Computed values

ωB97M-V//ωB97X-D3(BJ) gives gaseous NbF5(PMe3) (name: pentafluoro(trimethylphosphine)niobium) a root-mean-square radius of the orbital emptied by vertical ionization of 1.9 Å.